Calculated properties

Compound; Symmetry; Functional; Result
Zn2Ni5Mn; I4/mmm; r2SCAN; "average partial charge on manganese by Bader partitioning 0.69 e; average partial charge on nickel by Bader partitioning -0.22 e; average partial charge on zinc by Bader partitioning 0.20 e"
NaFeAs (sodium iron arsenide); P4/nmm; r2SCAN; "stiffness coefficient c11 103 GPa; stiffness coefficient c12 19.3 GPa; stiffness coefficient c13 27.4 GPa; stiffness coefficient c33 73.5 GPa; stiffness coefficient c44 25.6 GPa; stiffness coefficient c66 40.3 GPa"
Pt2Rh6NiLa3; R-3m; r2SCAN; "nickel electric field gradient (Vzz) -1.63 ×10²¹ V/m²; nickel electric field gradient (EFG) asymmetry parameter 0.00; Ni quadrupolar coupling magnitude 6.40 MHz; highest nuclear quadrupole resonance frequency of nickel 3.20 MHz; rhodium electric field gradient (Vzz) -6.71 ×10²¹ V/m²; rhodium electric field gradient (EFG) asymmetry parameter 0.55"
Ba2SrAl; P4/mmm; r2SCAN; "shortest Ba–Al distance 3.56 Å; dNN(Sr–Sr) 4.26 Å"
TlLi4SbO6; C2; HSE06; "computed minimum direct band gap 3.83 eV; computed band gap with SOC 3.64 eV; computed Eg^dir (with SOC) 3.81 eV"
Ga3Rh4MgSr2; P-4m2; r2SCAN; mean atomic volume 19 A^3/atom
NiNa2Se2; Cmc21; r2SCAN; computed minimum direct band gap 1.04 eV
C14H12CdN8S2; P-1; r2SCAN+rVV10; "average Bader volume of Cd 15.6 Å³; average Bader volume of C 9.4 Å³; average Bader volume of N 16.0 Å³; average Bader volume of H 6.3 Å³; average Bader volume of S 30.3 Å³"
C15H17N3; P-1; r2SCAN+rVV10; "effective hole mass mh parallel to [01−1] 4.3 m_e; hole effective mass at 8° from [1−1−1] 36 m_e"
Ni9Ti2Zr; R-3m; r2SCAN; "zirconium electric field gradient (Vzz) -3.48 ×10²¹ V/m²; zirconium electric field gradient (EFG) asymmetry parameter 0.00; Zr quadrupolar coupling magnitude 14.8 MHz; highest nuclear quadrupole resonance frequency of zirconium 4.44 MHz; titanium electric field gradient (Vzz) -1.00 ×10²¹ V/m²; titanium electric field gradient (EFG) asymmetry parameter 0.00"
Zr2Ti3Co4; P21/c; r2SCAN; "shortest Ti–Co distance 2.23 Å; shortest Zr–Co distance 2.52 Å"
Sn4Ni4Ca3; I-43m; r2SCAN; electronic density of states at the Fermi level N(EF) 0.61 per eV per atom